First-principles data

Within PBE+D3(BJ), ordered Hf0.5Ti0.5Te2 [No. 12] is found to have a mean separation ⟨d⟩ between hafnium and its 6 closest neighbors of 2.842 angstrom and a mean separation ⟨d⟩ between titanium and its 6 closest neighbors of 2.782 angstrom.

The (11-20) surface of Ga2NAs [P3m1] (3.6 Å film) was studied in PET-OMAD-S (machine-learned potential), where its E_surf equals 0.16 J/m^2.

A neutral vacant chlorine site in rock-salt KCl (supercell of 32 atoms, under chlorine-rich conditions) was studied in GGA-PBE (remark: doubtful), where its formation enthalpy equals 4.46 eV.

Bismuth at the selenium position in PbSe [No. 63] (sublattice concentration 1/12) was studied in rev-vdW-DF2, where its substitution energy E_sub equals 2.02 eV.